Simulation summary

formula  symmetry  system  theory  remark  result
HfSiO4  P-421m  at 10 GPa  r²SCAN  -  volume strain εV -3.607 %
Sr₁₀Ge₃Si₃  #22  +3% equibiaxial strain in (100), other strain components zero  PBEsol  doubtful  near-Fermi-level density of states (DOS, window half-width ≈ 0.4 eV) 0.476 states/eV per atom